formula	theory	remark	standard deviation over sites of the transition level above valence band (0/-1) [eV]
O interstitial in amorphous In-Ga-Zn-O (In:Ga:Zn = 2:1:1)	HSE06 (relaxed in HSE06)	a learned potential made the glass; not checked against measurements, and a related check on crystals missed	0.27